formula & system & method & remark & ¹H a_iso [MHz] & principal value of A(¹H) with the smallest magnitude [MHz] & ¹H hyperfine coupling tensor principal component (intermediate in magnitude) [MHz] & ¹H HFCC (largest-magnitude principal component) [MHz] \\
\hline
amorphous InZnO_x (In/Zn = 5/1) & H atom (neighbours In at 2.07 Å (which has 5 O), In at 2.15 Å (5 O), In at 2.25 Å (4 O); nearest O at 2.60 and 2.69 Å) at an O vacancy with one H 2.5 Å away (charge 0; as H on metal; the missing O was bonded to 3 In and 1 Zn; the metals nearest to the vacant site are In at 2.0 Å, In at 2.4 Å, In at 2.5 Å, In at 2.5 Å and Zn at 3.7 Å) & HSE06 on r²SCAN geometries & not checked against measurements; a learned potential made the glass; it may ionize in a larger cell; this form is never the stable one in HSE06 & 66.8 & 64.2 & 65.0 & 71.3 \\
amorphous Ga2O3 & H atom (neighbours Ga at 1.55 Å (which has 4 O); nearest O at 2.52 and 2.56 Å) at an O vacancy with one H 3.0 Å away (charge 0; as H on metal; the missing O was bonded to 3 Ga; the metals nearest to the vacant site are Ga at 1.2 Å, Ga at 1.8 Å, Ga at 2.5 Å, Ga at 3.1 Å and Ga at 3.2 Å) & r2SCAN & not checked against measurements; a learned potential made the glass; this form is never the stable one in HSE06 & 19.1 & 16.8 & 18.1 & 22.3 \\
amorphous In-Ga-Zn oxide (In:Ga:Zn = 1:1:4) & H atom (neighbours Ga at 1.68 Å (which has 4 O), Zn at 1.71 Å (4 O), Zn at 2.20 Å (4 O); nearest O at 2.38 and 2.41 Å) at an O vacancy holding one H (charge 0; as H on metal; the missing O was bonded to 2 Ga and 2 Zn; nearest metals Ga at 1.8 Å, Zn at 1.8 Å, Zn at 2.5 Å, Ga at 2.6 Å and Zn at 3.3 Å) & LAK on r²SCAN geometries & not checked against measurements; a learned potential made the glass; it may ionize in a larger cell; this form is never the stable one in HSE06 & 7.9 & 6.7 & 7.2 & 9.8 \\
amorphous InGaO_x (In/Ga = 1/5) & H atom (neighbours Ga at 1.54 Å (which has 3 O), Ga at 2.02 Å (5 O); nearest O at 2.32 and 2.46 Å) at an O vacancy holding one H (charge 0; as H on metal; the missing O was bonded to 3 Ga; nearest metals Ga at 1.9 Å, Ga at 1.9 Å, Ga at 2.5 Å, Ga at 3.3 Å and Ga at 3.5 Å) & r2SCAN & not checked against measurements; a learned potential made the glass; this form is never the stable one in HSE06 & 4.8 & 3.4 & 3.9 & 7.1 \\